First-principles data

Within hybrid DFT (HSE06), TaIr (P4/mmm) (+0.5% uniaxial strain along [100]) (remark: without LO-TO splitting) is found to have a highest zone-center phonon of 178 cm-1. TiCr$_3$ (#71) was studied in hybrid DFT (HSE06) (remark: without LO-TO splitting), where its highest zone-center phonon equals 365 cm-1. K$_2$CaCdSb$_2$ (#115) (+1.2% strain applied along the [100] axis) was studied in DFT-PBEsol (remark: without LO-TO splitting), where its highest zone-center phonon equals 208 cm-1. Within DFT (LDA), CsCaSbBr$_6$ (#149) (remark: without LO-TO splitting) is found to have a highest zone-center phonon of 226 cm-1.